At the ωB97X-D3(BJ) level, the first-order saddle point on the gas-phase ligand-exchange pathway from MoO2F2 + SiCl4 to MoO2ClF + SiCl3F (S = 0 pathway) shows a r(Mo–F) for the bond being broken of 2.16 Å, a Mayer bond order of the breaking Mo–F bond of 0.27, a r(Si–Cl) for the bond being broken of 2.33 Å, a Mayer bond order of the breaking Si–Cl bond of 0.63, a length of the forming Mo–Cl bond of 2.43 Å and a Mayer bond order (MBO) of the Mo–Cl bond being formed of 0.65.